{"formula": "Σ25 (430)[001] symmetric tilt grain boundary in fcc Ag", "xc": "r2SCAN", "d_min(Ag-Ag) [Å]": 2.64}